formula	theory	formation energy (reference: atom in c-Si) [eV]	final-state energy relative to the initial state of the hop [eV]
B diffusion step along Si⁰–Si²⁺–O for entry 56 of Si(001)–SiO2 interface model A (Si–Si separation of 2.35 Å, Si–O–Si angle of 148 degrees)	PET-MAD (a learned potential)	2.72	-0.643